DFT results

HfZr2TiN4 [Cm] by LDA (remark: doubtful: it includes the strain energy of another functional's geometry) → relative energy vs. the Pmm2 ordering with 62% heteroatomic pairs -4.791 meV per atom